DFT results

With r2SCAN, we obtain for silver(II) sulfate (#2) (+1.5% biaxial strain in the (010) plane) a distance from S to its farthest first-shell neighbor of 1.494 Å and a (010) out-of-plane strain of -1.497 %.
Calculations on hafnium tantalum nitride (HfTaN) (#129) with BEEF-vdW yield a volume per atom of 14.3 Å³/atom.
With PBEsol+SOC, we obtain for InBr₂Cl (#1) a calculated E_gap of 2.67 eV.
With HSE06, we obtain for AlLaZnIn₂ intermetallic (#107) a mean density of states in a window of roughly ±0.2 eV centred on EF of 0.218 states/eV per atom.